First-principles data

Formula, Functional, Remark, Result
tetragonal ZrAl3(101) on a monoclinic VS4(11-1) substrate, r²SCAN+rVV10, this method failed a lab check: work of separation, work of separation (WoS) 2.28 J/m^2
"Si(110) with a WSi2 overlayer, with segregated Ca", r²SCAN with HSE06 band edges, this method failed its lab check, Ec − EF at the interface 0.26 eV; EF − Ev at the interface 0.86 eV